{"compound": "Rb2PdF3Cl", "space_group": "Amm2", "method": "r2SCAN", "volume [Å³ per atom]": 22.4}
{"compound": "GaAl2P2As", "space_group": "P3m1", "system": "at 1.5 GPa", "method": "r2SCAN", "lowest optical phonon at the zone centre (negative if imaginary) [cm⁻¹]": 72.76, "mean lattice thermal conductivity at 300 K [W/(m K)]": 49.43, "lattice thermal conductivity across the c axis at 300 K [W/(m K)]": 55.25, "lattice thermal conductivity along the c axis at 300 K [W/(m K)]": 37.79, "mean lattice thermal conductivity at 300 K with a single isotope of each element [W/(m K)]": 50.25}
{"compound": "K2NaLiS2", "space_group": "P-4m2", "method": "PBEsol", "bulk modulus [GPa]": 28}
{"compound": "Fr2Na3Cl5", "space_group": "C2/m, monoclinic", "method": "PBEsol", "density [g/cm³]": 3.790, "mean distance to the nearest neighbour [Å]": 2.892, "lattice constant a [Å]": 15.29, "lattice constant b [Å]": 4.447, "lattice constant c [Å]": 10.86, "β of the conventional cell [°]": 124.8}
{"compound": "Na2CdSnTe4", "space_group": "I-4", "method": "MACE-MPA-0 (machine-learned potential)", "volume [Å³ per atom]": 39.4}
{"compound": "HfRuCoSi", "space_group": "F-43m", "method": "r2SCAN", "magnetic moment [μB per atom]": 0.25}
{"compound": "HfGe4SiN8", "space_group": "R3m, rhombohedral", "method": "PBEsol", "hole mass (harmonic mean over directions) [m_e]": 0.948, "shear modulus (Hill average) [GPa]": 141.1, "Young's modulus (Hill average) [GPa]": 349.4, "elastic constant C11 [GPa]": 444.6, "elastic constant C12 [GPa]": 132.3}
{"compound": "NaAg4Br5", "space_group": "I4/mmm, tetragonal", "method": "GFN1-xTB (tight binding)", "shear modulus (Hill average) [GPa]": 10.46, "Young's modulus (Hill average) [GPa]": 29.26, "elastic constant C11 [GPa]": 58.35, "elastic constant C12 [GPa]": 48.06, "elastic constant C13 [GPa]": 33.80}
{"compound": "K2ThBr6", "space_group": "P-31m, trigonal", "system": "+2% uniaxial strain parallel to [11-20]", "method": "rev-vdW-DF2", "energy relative to the unstrained cell [meV/atom]": 0.551, "uniaxial stress, positive in tension [GPa]": 0.261}
{"compound": "VCr3S6", "space_group": "R-3, rhombohedral", "method": "r2SCAN", "remark": "not the ground state", "density [g/cm³]": 3.758, "mean distance to the nearest neighbour [Å]": 2.399, "lattice constant a [Å]": 6.042, "lattice constant c [Å]": 16.74, "mean distance from S to its 4 nearest neighbours [Å]": 2.414}
{"compound": "MoTi3C4", "space_group": "I4/mmm, tetragonal", "method": "LDA", "density of states within about 0.2 eV of the Fermi level [states/eV per atom]": 0.295}
{"compound": "Y3PtZn2", "space_group": "P4/mmm", "method": "PBEsol", "density of states within about 0.2 eV of the Fermi level [states/eV per atom]": 0.669, "shear modulus (Hill average) [GPa]": 39.98, "Young's modulus (Hill average) [GPa]": 103.0, "elastic constant C11 [GPa]": 130.1, "elastic constant C12 [GPa]": 60.92, "elastic constant C13 [GPa]": 60.07}
{"compound": "ScRuPtSn", "space_group": "I-4m2, tetragonal", "method": "r2SCAN", "volume [Å³ per atom]": 16.8}
{"compound": "MgZn3O4", "space_group": "R-3m", "system": "at 2 GPa", "method": "r2SCAN", "mean lattice thermal conductivity at 300 K [W/(m K)]": 7.780, "lattice thermal conductivity across the c axis at 300 K [W/(m K)]": 8.533, "lattice thermal conductivity along the c axis at 300 K [W/(m K)]": 6.273, "mean lattice thermal conductivity at 300 K with a single isotope of each element [W/(m K)]": 7.916}
{"compound": "WReS3Se", "space_group": "P3m1, trigonal", "method": "vdW-DF2", "formation energy [eV per atom]": -0.55}
{"compound": "MgAg2GeS4", "space_group": "I-42m", "method": "PBEsol", "volume [Å³ per atom]": 21.8}